First-principles data

ZrNb3(PO4)6 (space group R3)
functional: DFT (r2SCAN)
mean atoms-in-molecules (AIM) charge on Zr: 2.84 e
mean atoms-in-molecules (AIM) charge on Nb: 2.92 e
mean atoms-in-molecules (AIM) charge on P: 3.92 e
mean atoms-in-molecules (AIM) charge on O: -1.46 e

strontium gallium tantalate (Sr₂GaTaO₆) (space group I4/m)
functional: DFT (r2SCAN)
avg. Bader vol. (Sr): 15.6 Å^3
avg. Bader vol. (Ga): 6.7 Å^3
avg. Bader vol. (Ta): 8.7 Å^3
avg. Bader vol. (O): 12.7 Å^3

La2MgMoO6 (space group P21/c)
functional: r2SCAN+U
cell volume per atom: 12.7 Å³/atom

Ti₃Se (space group I4̄)
functional: DFT (r2SCAN)
imaginary part of the dielectric constant due to interband transitions at 3 eV: 15
imaginary part of the dielectric constant due to interband transitions at 5 eV: 7.4